Computed values

MoO2Cl2 adsorbed on a full inhibitor layer of aniline (bound by aniline + OH* → C6H6N* + H2O; 4.3 per nm²) on amorphous InGaZnO4 with 6.9 OH per nm² (1.16 nm² cell, gas at 10 Pa) was studied in transition-state theory on r²SCAN+rVV10 (remark: not checked against measurements; one patch of a glass that a learned potential made; the slab has a lower form; with estimated vibrations), where its log10 of the equilibrium fractional coverage of the molecular (non-dissociated) precursor state at 400 °C, ignoring its reactions equals -8.7.

The etch step (*O)2Si(CH3)2 + HF(g) → (*O)SiF(CH3)2 + *OH (HF breaking the Si-O back bond) on amorphous SiO2 functionalized with Si-CH3 at 4.1 groups per nm² (cleavage of the 1.65 Å bond of the Si initially coordinated by O at 1.64 and 1.65 Å and C at 1.84 and 1.85 Å, cell area 1.45 nm²) was studied in RPBE//r²SCAN+rVV10 (remark: r2SCAN+rVV10 missed its lab check on barriers; may include the release of crowding strain; one patch of a glass that a learned potential made; one site of one small amorphous model), where its reaction barrier measured from the adsorbed initial state equals 1.49 eV, its relative TS energy (separated reactants = 0) equals 1.31 eV and its reverse barrier equals 1.54 eV.